amorphous HfO<sub>2</sub> with 6.7 OH/nm², reaction O-H* + Ru(EtCp)2 → O-Ru(EtCp)* + EtCpH (Ru(EtCp)2 = bis(ethylcyclopentadienyl)ruthenium) at a full inhibitor layer of acetic acid (bound by AcOH + OH* → C2H3O2* + H2O; 6.7 per nm²), less one molecule per cell,, 1.19 nm² cell, gas at 10 Pa | transition-state theory on rev-vdW-DF2//r2SCAN+rVV10 (remark: not checked against measurements; a surface atom is drawn up, over an unknown barrier; an unconfirmed saddle; one patch of a glass that a learned potential made; with estimated vibrations) | activation energy for reaction out of the adsorbed state from the Arrhenius equation at 250 °C 2.51 eV | log10(k/s⁻¹) from the adsorbed state at 250 °C -11.7 | base-10 logarithm of the reactive sticking coefficient, 250 °C -25.3
bare W(110), reaction Ru(EtCp)2 → C14H17Ru* + H* (by C-H scission; Ru(EtCp)2 = bis(ethylcyclopentadienyl)ruthenium) at a full inhibitor layer of pyridine (bound by pyridine → C5H4N* + ½ H2; 4.7 per nm²), less one molecule per cell,, 1.48 nm² cell, gas at 10 Pa | transition-state theory on r2SCAN+rVV10 (remark: not checked against measurements; the inhibitors move aside, over an unknown barrier; with estimated vibrations) | activation energy for reaction out of the adsorbed state from the Arrhenius equation at 250 °C 1.02 eV | log10(A / s⁻¹) for the reaction from the adsorbed state at 250 °C 12.6 | log10(k/s⁻¹) from the adsorbed state at 250 °C 2.8 | log10(k<sub>rev</sub>/s⁻¹) at 250 °C 6.2 | base-10 logarithm of the reactive sticking coefficient, 250 °C -4.0
amorphous SiO<sub>2</sub> with 4.1 OH/nm², reaction O-H* + HfCl4 → O-HfCl3* + HCl at a full inhibitor layer of trimethoxy(propyl)silane (bound by Si(nPr)(OMe)3 + H* → SiC5H13O2* + CH4O; 2.8 per nm²), less one molecule per cell,, 1.45 nm² cell, gas at 10 Pa | transition-state theory on rev-vdW-DF2//r2SCAN+rVV10 (remark: not checked against measurements; an unconfirmed saddle; one patch of a glass that a learned potential made; the slab has a lower form; with estimated vibrations) | activation energy for reaction out of the adsorbed state from the Arrhenius equation at 250 °C 0.40 eV | log10(k/s⁻¹) from the adsorbed state at 250 °C 9.2 | log10(k<sub>rev</sub>/s⁻¹) at 250 °C 10.3 | base-10 logarithm of the reactive sticking coefficient, 250 °C 0.0
a-Si<sub>3</sub>N<sub>4</sub> slab terminated by NH<sub>2</sub> (4.3 nm⁻²) and NH (4.3 nm⁻²), reaction NH2* + aniline → NHPh* + NH3, 1.16 nm² cell, gas at 10 Pa | transition-state theory on optB88-vdW//r2SCAN+rVV10 (remark: r2SCAN+rVV10 missed its lab check on sticking probabilities; its edge-sharing tetrahedra may be unusually reactive; one patch of a glass that a learned potential made; the adsorbed and transition states count from slightly different forms of the surface; the slab has a lower form; with estimated vibrations) | activation energy for reaction out of the adsorbed state from the Arrhenius equation at 250 °C 1.72 eV | log10(k/s⁻¹) from the adsorbed state at 250 °C -5.0
bare Cu(111) surface, reaction SiH(NMe2)3 → Si(NMe2)3* + H* (SiH(NMe2)3 = tris(dimethylamino)silane), 0.88 nm² cell, gas at 10 Pa | transition-state theory on optB88-vdW//r2SCAN+rVV10 (remark: r2SCAN+rVV10 missed its lab check on sticking probabilities) | activation energy for reaction out of the adsorbed state from the Arrhenius equation at 250 °C 0.22 eV | log10(k/s⁻¹) from the adsorbed state at 250 °C 10.6 | log10(k<sub>rev</sub>/s⁻¹) at 250 °C 9.5 | base-10 logarithm of the reactive sticking coefficient, 250 °C -0.6
Al<sub>2</sub>O<sub>3</sub> (amorphous, 7.2 OH/nm²) with the adsorbate from O-H* + Ru(PhEt)(Et-chd) → O-Ru(PhEt)(Et-chd·H)*, reaction Ru(PhEt)(Et-chd·H)* + H2 → Ru(Et-chd·H)(H2)* + PhEt (with further changes of bonds), 1.11 nm² cell, gas at 10 Pa | transition-state theory on rev-vdW-DF2//r2SCAN+rVV10 (remark: not checked against measurements; a higher saddle may lie on the way; a lower path may exist; one patch of a glass that a learned potential made; the slab has a lower form) | activation energy for reaction out of the adsorbed state from the Arrhenius equation at 250 °C 0.40 eV | log10(k/s⁻¹) from the adsorbed state at 250 °C 7.8 | base-10 logarithm of the reactive sticking coefficient, 250 °C -4.8
clean (100)-oriented TiN surface, reaction [C2H3O2]* + RuCp2 → C5H5* + [C2H3O2]Ru(C5H5)* (RuCp2 = bis(cyclopentadienyl)ruthenium) at a full inhibitor layer of acetic acid (bound by AcOH → C2H3O2* + ½ H2; 5.6 per nm²), 1.78 nm² cell, gas at 10 Pa | transition-state theory on rev-vdW-DF2//r2SCAN+rVV10 (remark: not checked against measurements; from a constrained structure, not a true saddle; with estimated vibrations) | activation energy for reaction out of the adsorbed state from the Arrhenius equation at 250 °C 4.04 eV | log10(k/s⁻¹) from the adsorbed state at 250 °C -26.2 | base-10 logarithm of the reactive sticking coefficient, 250 °C -39.7
bare Ru(0001), reaction AlCl3 → AlCl2* + Cl*, 1.01 nm² cell, gas at 10 Pa | transition-state theory on r2SCAN+rVV10 (remark: this method missed its lab check on sticking probabilities) | activation energy for reaction out of the adsorbed state from the Arrhenius equation at 250 °C 0.03 eV | log10(A / s⁻¹) for the reaction from the adsorbed state at 250 °C 12.5 | log10(k/s⁻¹) from the adsorbed state at 250 °C 12.2 | log10(k<sub>rev</sub>/s⁻¹) at 250 °C 9.7 | base-10 logarithm of the per-site forward rate in s⁻¹ at 250 °C, assuming no reverse reaction 4.3